DFT results

At the DFT-PBEsol level, Ga3Al2N5 (space group R3m) shows an atomic volume of 11.0 Å³ per atom. At the MACE-MPA-0 (machine-learned potential) level, Cs2SnS2O8 (space group R-3m, no. 166) shows a heat of formation of -1.77 eV/atom. At the vdW-DF-cx level, Pb2SnSeTe2 (space group Cm, no. 8) shows a calculated band gap Eg of 0.25 eV. According to hybrid DFT (HSE06), CaLa2ZrO6 (space group R-3, no. 148) has a calculated band gap Eg of 5.98 eV.